Simulation summary

Calculations on Ti2Nb3Ru5 (space group C2/m) with DFT-HSE06 yield a mean density of states in a window of roughly ±0.2 eV centred on E_F of 0.468 states/eV per atom.
Calculations on a Ga dopant on a Sn site in SrIn2SnO6 (space group R3) (1 in 4) with PBEsol+D3(BJ) yield a theoretical largest gap near E_F of 1.379 eV and a theoretical E_gap (HOMO-LUMO) of 0.000 eV.
Experiment gives bulk Ga0.5In0.5Sb (alloy, F-43m) a band gap of 0.43 eV. Calculations on the (010) surface of InGaSb2 (space group Pmn2_1) (18.0 Å film) with DFT-HSE06 yield a theoretical bandgap energy of 0.8 eV.
With DFT-r2SCAN, we obtain for Hf6CrSnPb (space group P-6) a crystallographic density D_x of 12.64 g/cc, a mean distance to the closest neighbouring atom of 2.821 Å, an a-axis lattice constant of 7.953 Å, a c of 3.475 Å, an avg. distance from Sn to its 9 NNs of 3.031 Å and an avg. distance from Pb to its 9 NNs of 3.085 Å.
With PET-OMAD-S (machine-learned potential), we obtain for La3BiS2 (space group P-3m1) a formation energy of -1.7 eV atom⁻¹.
With BEEF-vdW, we obtain for a Zn dopant on an In site in AuAg3In (space group R3m) (1 in 7) a mean density of states in a window of roughly ±0.4 eV centred on E_F of 0.315 states/eV per atom.
Calculations on Ni3In2 (space group P63/mmc) with DFT-PBEsol yield an incompressibility of 125 GPa.
Calculations on a Tl dopant on an In site in Sr3InCrO6 (space group R-3c) (1 in 4) with GW (G0W0@HSE06) (remark: not the ground state) yield a theoretical largest gap near E_F of 3.260 eV and a theoretical E_gap (HOMO-LUMO) of 3.260 eV.
Calculations on Zr substituting for Pd in kotulskite (PdTe) (space group P63/mmc) (1 in 16) with DFT-r2SCAN yield a substitution energy of -1.1 eV.
Calculations on the (101) surface of Ti4SiBi2 (space group I4/mcm) (8.9 Å film) with DFT-r2SCAN yield a surface energy of 1.5 J/m^2.
Calculations on a Nb dopant on a Sn site (site 2 of 2) in TaSn4Se10 (space group P-3m1) (1 in 12) with rev-vdW-DF2 yield a mean density of states in a window of roughly ±0.4 eV centred on E_F of 0.234 states/eV per atom.
With DFT-PBEsol, we obtain for a neutral S antisite on the P site in Y3PS2 (space group P-3m1) (24-atom cell, from the pure elements) a formation enthalpy of -0.8 eV.